Computed values

* theta-alumina, substitutional nitrogen impurity at the oxygen site (NO), charge +2, spin 1/2, on the O site with 3 Al at a mean 1.83 Å, about C1 symmetry, nucleus: Al with 3 O at 1.72 to 1.75 Å and 1 N at 1.91 Å, 1.91 Å from the atom with the most spin: HSE06 (remark: the isotropic part lacks core polarization) principal ²⁷Al hyperfine value (smallest in size) -21.4 MHz, principal ²⁷Al hyperfine value (middle in size) -25.3 MHz, principal ²⁷Al hyperfine value (largest in size) -25.8 MHz